First-principles data

At the r²SCAN level, TiVO4 (No. 113) (remark: doubtful: it includes the strain energy of another functional's geometry) shows an energy relative to the I41md order of 5.477 meV/atom.

At the HSE level, GeSnC (No. 13) (remark: doubtful: it includes the strain energy of another functional's geometry) shows an energy relative to the I41md order of -134.9 meV/atom.

According to optB88-vdW, TiIrO4 (Pmmm) (remark: doubtful: it includes the strain energy of another functional's geometry) has an energy relative to the I41md order of -18.71 meV/atom.

According to HSEsol, VGeO4 (No. 59) (remark: doubtful: it includes the strain energy of another functional's geometry) has an energy relative to the I41md order of 1.624 meV/atom.

At the MS-B86bl level, Zr4NO (No. 113) (remark: doubtful: it includes the strain energy of another functional's geometry) shows an energy relative to the I41md order of 1.996 meV/atom.

At the RPA@r²SCAN level, PtAlO4 (No. 65) shows an energy relative to the I41md order of 19.05 meV/atom.

At the LAK level, ZrSnO4 (No. 113) (remark: doubtful: it includes the strain energy of another functional's geometry) shows an energy relative to the I41md order of -0.258 meV/atom.

At the MACE-MPA-0 (machine-learned potential) level, Hf4CO (Cmmm) shows an energy relative to the I41md order of -7.281 meV/atom.

At the vdW-DF level, IrAlO4 (No. 65) (remark: doubtful: it includes the strain energy of another functional's geometry) shows an energy relative to the I41md order of 55.67 meV/atom.

According to vdW-DF, WSiO4 (No. 47) (Pmm2 ordering, 50% unlike pairs) (remark: doubtful: it includes the strain energy of another functional's geometry) has an energy relative to the I41md order of -19.72 meV/atom.